the gas-phase dissociation MoO2S → MoO2 + S | PBE0-D3(BJ)//ωB97X-D3(BJ) (remark: not checked against measurements) | bond dissociation energy at 0 K: 4.14 eV
the gas-phase dissociation Ir(iPr-amd)(CO)2 → Ir(iPr-amd)(CO) + CO, iPr-amd: N,N'-diisopropylacetamidinato | B2GP-PLYP-D3(BJ)//ωB97X-D3(BJ) (remark: not checked against measurements) | bond dissociation energy at 0 K: 3.03 eV
the gas-phase dissociation BHFCl → BHF + Cl | ωB97M-V//ωB97X-D3(BJ) (remark: not checked against measurements) | bond dissociation energy at 0 K: 5.39 eV
cleavage of the NH–Si bond in gas-phase HNSi, parent molecule: iminosilylene | B2GP-PLYP-D3(BJ)//ωB97X-D3(BJ) (remark: not checked against measurements) | bond dissociation energy at 0 K: 6.47 eV
gas-phase dissociation PH(NHMe)2 → PH(NHMe) + NHMe | PBE0-D3(BJ)//ωB97X-D3(BJ) (remark: not checked against measurements) | bond dissociation energy at 0 K: 3.00 eV
Zr(NH₂) + NH₂ dissociation channel of the isolated Zr(NH₂)₂ molecule | r2SCAN-D4//ωB97X-D3(BJ) (remark: not checked against measurements; a ground state's spin is unsure) | bond dissociation energy at 0 K: 4.27 eV
the gas-phase dissociation BCl2(AsH3) → BCl2 + AsH3 | B2GP-PLYP-D3(BJ)//ωB97X-D3(BJ) (remark: not checked against measurements) | bond dissociation energy at 0 K: 0.43 eV
gas-phase dissociation SnMe3Et → SnMe3 + C2H5 | PBE0-D3(BJ)//ωB97X-D3(BJ) (remark: not checked against measurements) | bond dissociation energy at 0 K: 2.68 eV